We ran ωB97X-D3(BJ) on the gas-phase abstraction WH2Cp2 + F → WHCp2 + HF and found that its first product's Hirshfeld charge on tungsten is 0.20 e, its interatomic distance R(F-H) of the newly created bond in the second product is 0.93 Å, its Mayer bond order between the newly bonded F and H atoms in the second product is 0.97 and its Hirshfeld charge on F in the second product is -0.22 e.